## (110) surface of silicon with every outermost atom terminated by a single hydrogen atom, etch step (*Si)(*SiH)2SiH + H2O2(g) → (*Si)(*SiH)2Si(OH) + H2O(g) (H2O2 replacing H), 1.25 nm² surface cell
r2SCAN+rVV10 results
length of the new silicon–oxygen bond in the reaction product: 1.66 Å

## bare monoclinic HfO2(-111), reaction Si2Cl6 → SiCl3* + SiCl3* (dissociative adsorption; SiCl3 = trichlorosilyl), 1.31 nm² supercell
r2SCAN+rVV10 results
length of the new silicon–oxygen bond in the reaction product: 1.56 Å
Si-Hf distance in the product between the atoms that were meant to bond: 3.32 Å